At the r²SCAN level, La$_{2}$MnPt$_{3}$Si$_{4}$(001) surface (No. 115) (terminated by a half-occupied layer of La, with Pt, 2 Si, Pt, La and Si beneath and, on the other side, terminated by a half-occupied layer of La, with Si beneath) shows an avg. surface energy γ$_{s}$ of 1.64 J m-2 and a mean direction-averaged surface stress (tensile positive) of 0.6 N/m.

According to HSE, tungsten incorporated on the hafnium sublattice next to barium incorporated on the hafnium sublattice (WHf–BaHf) in monoclinic HfO$_{2}$ (remark: the host may rearrange around Ba_Hf(0)) has an association energy for neutral defects (energy cost of separating the pair) of 4.54 eV.

At the r²SCAN+rVV10 with HSE06 band edges level, interstitial antimony (Sb$_{\mathrm{i}}$) in wurtzite GaSb (No. 186) shows an emission FWHM at 300 K for electron capture in charge state +1 of 0.18 eV.

At the r²SCAN level, a neutral iron vacancy (VFe) in FeSe$_{2}$ (No. 205) (Fe-rich conditions) shows a formation energy before relaxation of 2.03 eV and a variation of the total magnetic moment of 2 μB.

According to r²SCAN, a neutral Si vacancy in Zr2CuSi4 (Cmcm) (site 4c at 0 0.48 0.25, Si-rich) has an E$_{form}$ of 1.37 eV.

At the r²SCAN level, the (001) surface of ZnPdGaO4 (C2/m) (ending in half a plane of Ga over Zn) shows an E$_{vac}$ − E$_{F}$ of 5.44 eV.

At the PBE0 level, sulfur incorporated on the oxygen sublattice next to nitrogen incorporated on the oxygen sublattice (SO–NO) in wurtzite ZnO (remark: N_O–S_O can rearrange into a lower defect) shows a (3+/2+) CTL above the VBM of 0.78 eV, a (2+/1+) CTL above the VBM of 0.95 eV, a (1+/0) CTL above the VBM of 1.31 eV and a (0/1-) CTL above the VBM of 1.99 eV.

According to r²SCAN, YCo$_{4}$B(0001) surface (No. 191) (YCo$_{2}$-terminated, with 3 Co beneath) has an E$_{vac}$ − E$_{F}$ of 3.82 eV.

According to r²SCAN+rVV10 with HSE06 band edges, Zn vacancy in MgCdZn2Se4 (I-42m) (remark: further charges may be stable) has an emission FWHM at 300 K for electron capture in charge state -1 of 0.39 eV.

According to DD-RSH-CAM, Zn vacancy in BaZnPF (P4/nmm) (remark: further charges may be stable) has a (3+/0) CTL above the VBM of 0.42 eV, a (3+/0) CTL below the CBM of 1.32 eV, a (0/2-) CTL above the VBM of 0.53 eV and a (0/2-) CTL below the CBM of 1.22 eV.

At the r²SCAN with HSE06 band edges level, indium incorporated on the cadmium sublattice (InCd) in CdGaPS (No. 160) (at the allowed chemical potentials that minimize its formation energy) shows a defect formation enthalpy with the Fermi energy at midgap of -0.16 eV.

At the r²SCAN with HSE06 band edges level, Mg on Bi's site in BiPO4 (P21/m) (remark: further charges may be stable) shows a zero-phonon line (ZPL) for electron capture at q = 0 of 4.07 eV, a relaxation energy for electron capture in charge state 0 of 1.21 eV, a mean energy of the phonons coupled to electron capture by a center of charge 0 of 77 meV, a Huang–Rhys factor (lower bound) for electron capture in the 0 charge state of 15.7, a classical barrier for electron capture by multiphonon emission at a center of charge 0 of 1.70 eV and a free-to-bound emission peak (radiative electron capture, initial q = 0) of 2.87 eV.

At the HSE level, interstitial scandium (Sc$_{\mathrm{i}}$) in wolframite-type ScTaO$_{4}$ shows a 0–0 transition energy for hole capture starting from charge state +2 of 4.37 eV, a Franck–Condon shift for hole capture at charge +2 of 0.69 eV, a mean energy of the phonons coupled to hole capture by a centre of charge +2 of 73 meV, a lower bound on the electron–phonon coupling strength (Huang–Rhys S) for hole capture at defect charge +2 of 9.5, a classical energy barrier for hole capture by multiphonon emission at charge +2 of 4.87 eV and an emission peak energy for radiative hole capture in charge state +2 of 3.68 eV.

At the r²SCAN+rVV10 with HSE06 band edges level, a tellurium vacancy (VTe) in InAlTe$_{3}$ (No. 9) (site 4a: 0.39 0.43 0.65) (remark: further charges may be stable) shows a (0/1-) CTL above the VBM of 1.39 eV and a (0/1-) CTL below the CBM of 0.22 eV.

At the r²SCAN with HSE06 band edges level, a strontium vacancy (VSr) in SrNH (No. 62) (at the allowed chemical potentials that minimize its formation energy) shows a defect formation energy at the valence band maximum (q = +1) of 1.44 eV and a defect formation energy at the valence band maximum (q = -2) of 5.44 eV.

According to r²SCAN, CuMn$_{2}$O$_{4}$(001) surface (No. 141) (terminated by a half-occupied layer of Cu, with 2 O beneath) has an avg. surface energy γ$_{s}$ of 0.74 J m-2 and a mean direction-averaged surface stress (tensile positive) of 3.1 N/m.